Si<sub>3</sub>N<sub>4</sub>/Al<sub>0.25</sub>Ga<sub>0.75</sub>N structure with polar interfaces, N atom (bonded to 2 Al at 1.89 to 1.92 Å and 2 Ga at 1.94 to 1.96 Å; 1.9 Å from the defect's centre; 1.3 Å into the Al0.25Ga0.75N from the interface at the metal face (0001) of Al0.25Ga0.75N) at an Al dangling bond (backed by three N) (charge 0; spin moment 1 μB; 0.7 Å into the Al0.25Ga0.75N from the interface at the metal face (0001) of Al0.25Ga0.75N) in a stack by HSE06 (remark: one small model of the interface) => ground-state IAO charge of N -0.97 e
(0001) GaN capped with Al<sub>2</sub>SiO<sub>5</sub>, N atom (bonded to 4 Ga at 1.95 to 1.96 Å; 6.1 Å into the GaN from the interface at the N face (000-1) of GaN) in a stack by HSE06 (remark: one small model of the interface) => ground-state IAO charge of N -0.85 e